ErI3 (R-3): theory against experiment

### Formation energy
| source | value | notes |
|---|---|---|
| optB86b-vdW | -1.401 eV/atom | calculated |
| rev-vdW-DF2 | -1.399 eV/atom | calculated |
| r2SCAN+rVV10 | -1.597 eV/atom | calculated |
| measured | -613 kJ/mol, or -1.59 eV/atom | formation enthalpy, 298 K |
| measured | -587 kJ/mol, or -1.52 eV/atom | formation enthalpy, 298 K |

### Density
| source | value | notes |
|---|---|---|
| optB86b-vdW | 5.57 g/cm³ | calculated |
| rev-vdW-DF2 | 5.55 g/cm³ | calculated |
| r2SCAN+rVV10 | 5.48 g/cm³ | calculated |
| measured | 5.5 g/cm³ | hexagonal, approximate |